First-principles data

rSCAN predicts that C2TaTiVW in Pm, No. 6 has a density of electronic states g(E) within roughly 0.4 eV on either side of the Fermi level of 0.409 states/eV per atom.

GGA-PBEsol predicts that mercury chromium sulfide (HgCr2S4) in Fd-3m, No. 227 ([110] axis strained uniaxially by -1%) has a density of electronic states g(E) within roughly 0.4 eV on either side of the Fermi level of 0.247 states/eV per atom, a spin polarization near the Fermi level of 86.81 %, a largest local spin magnetic moment μ_spin of 2.862 μ_B, a strain energy per atom of 0.584 meV/atom and a longitudinal stress in uniaxial tension (+) or compression (−) of -0.891 GPa. Measurements on unstrained HgCr2S4 (Fd-3m) find an ordered moment of 2.71 μB (for Cr, 4.2 K).

r²SCAN gives cobalt nickel silicide (Co4NiSi10) in R-3m, No. 166 (shear strain of +1.5% between the [1-100] and [0001] directions) a density of electronic states g(E) within roughly 0.4 eV on either side of the Fermi level of 0.275 states/eV per atom, a strain energy per atom of 0.679 meV/atom and a shear component of the stress tensor of 1.141 GPa.

GGA-PBE predicts that Cu12As4S13 in I-43m (+2% biaxial strain in the (001) plane) has a density of electronic states g(E) within roughly 0.4 eV on either side of the Fermi level of 0.338 states/eV per atom.

LAK predicts that Ta3NbCo8 intermetallic in P3m1, No. 156 has a density of electronic states g(E) within roughly 0.4 eV on either side of the Fermi level of 0.851 states/eV per atom, a spin polarization near the Fermi level of -30.24 % and a largest local spin magnetic moment μ_spin of 1.779 μ_B.

rSCAN gives CHfO4 in Pmmm, No. 47 (under 5 GPa pressure) (remark: doubtful) a density of electronic states g(E) within roughly 0.4 eV on either side of the Fermi level of 0.204 states/eV per atom.

GGA-PBE predicts that zirconium aluminum molybdenum nitride (ZrAlMo4N6) in P-3m1, No. 164 has a density of electronic states g(E) within roughly 0.4 eV on either side of the Fermi level of 0.381 states/eV per atom.

r²SCAN predicts that Lu2PdGa8 in P4/mmm has a density of electronic states g(E) within roughly 0.4 eV on either side of the Fermi level of 0.302 states/eV per atom.